* Ir(001) top electrode / P4mm PbTiO3(001) / SrO-terminated SrRuO3(001) bottom electrode stack under short-circuit conditions, 17 cation planes thick, ending in TiO2, cubic perovskite SrRuO3 and fcc Ir strained to fit the film, abrupt single-domain model, polarized away from the top interface, reached by spontaneous reversal from the opposite polarity, at the interface that the polarization points toward: r2SCAN+rVV10 (remark: not checked against measurements; the film reconstructed here) areal density of contacts from the film's Ti to the electrode's O 6.6 per nm², shortest length of contacts from the film's Ti to the electrode's O 1.80 Å, mean length of contacts from the film's Ti to the electrode's O 1.80 Å, areal density of contacts from the film's O to the electrode's Sr 26.6 per nm², shortest length of contacts from the film's O to the electrode's Sr 3.00 Å, mean length of contacts from the film's O to the electrode's Sr 3.00 Å